DFT results

Formula	Symmetry	System	Theory	Density of states N(E) averaged over approximately E_F ± 0.2 eV [states/eV per atom]	Fermi velocity averaged over the Fermi surface [10⁵ m/s]	Near-E_F spin polarization [%]	Maximum local spin moment [Bohr magnetons]	measured
FePd3	Pmmm, no. 47	in the FeCo3 lattice	DFT-LDA	1.020	3.694	24.15	2.210	unstrained FePd3 (Cu3Au type, Pm-3m): ordered moment = 3.1 μB (for Fe, atomically ordered, neutron diffraction)